First-principles data

Sr2Bi2O5 (space group Pnma)
functional: vdW-DF-cx
volume per atom: 18.6 Å³/atom

InPS4 (space group I-4)
functional: DFT-PBEsol
formation enthalpy: -0.38 eV atom⁻¹